First-principles data

With PW91, we obtain for chromium tantalum oxide (CrTaO₄) (Cmmm) a largest atomic spin magnetic moment of 2.788 Bohr magnetons.

With DFT (PBEsol), we obtain for the (110) face of rubidium sodium fluoride (RbNaF₂) (P4/mmm) (10.6-Å-thick slab) a γ_surf of 0.03 J m⁻².